Calculated properties

We ran r2SCAN+rVV10//rev-vdW-DF2 on CH₂CH(CH₂)O adsorbed on the Rh (100) facet (remark: the same calculation in rev-vdW-DF2 missed its lab check) and found that its ΔE_form with CH₄, H₂O and H₂ gases as the energy reference is 2.46 eV.
When atomic oxygen adsorbed on the Ir(111) surface at a cyclopentadienyl precoverage of 1.2 nm⁻² (surface cell area 1.61 nm²) is calculated with RPBE//rev-vdW-DF2 (remark: the same calculation in rev-vdW-DF2 missed its lab check on clean surfaces), the E_form using H₂O gas and H₂ gas as references is 0.89 eV.